Computed values

Compound	Symmetry	System	Theory	Remark	Result
tetragonal Ca2F6Sr	I4/mmm, #139	[100] axis strained uniaxially by +3%	r2SCAN	-	theoretical lowest direct band-gap energy E_dir 7.856 eV
hexagonal In4O4SSe	P-6m2, #187	ε_biax = -1% in the (0001) plane	AM05	-	ΔE vs. the undeformed cell 1.899 meV atom⁻¹; avg. in-plane stress (+ = tension) -1.941 GPa
orthorhombic BeBrI	Ima2, #46	ε_biax = -1.2% in the (001) plane	r2SCAN+D3(BJ)	-	distance from iodine to the furthest atom in its first coordination sphere 2.412 angstrom; strain perpendicular to the (001) plane 1.068 %
tetragonal ordered BaZr0.5Ti0.5O3	P4/mmm, #123	[110] axis strained uniaxially by -2%	LDA	-	average volume per atom 13.2 Å3/atom
orthorhombic magnesium aluminum oxide	Imma, #74	-	rigid-ion Morse (force field)	-	lowest optical phonon frequency at Γ (imaginary shown as negative) 213.1 cm⁻¹
tetragonal Co2Mn2N	P4/mmm, #123	ε_biax = -2% in the (110) plane	WC	-	electronic density of states near the Fermi level (within about 0.2 eV) 1.346 states/eV per atom; spin polarization P close to the Fermi level 19.99 %; highest spin magnetic moment among all atomic sites 1.605 Bohr magnetons
Dy2Co3NiGe4	P-4m2	-	PBE	-	a 3.976 angstrom; length of lattice vector c 10.07 angstrom
monoclinic FeMnNi2	C2/m, #12	uniaxially strained by +2% along [100], zero transverse strain	PBE	not the ground state	mean nearest-neighbour distance 2.501 angstrom; min. Mn–1NN distance 2.503 angstrom; distance from manganese to the furthest atom in its first coordination sphere 2.567 angstrom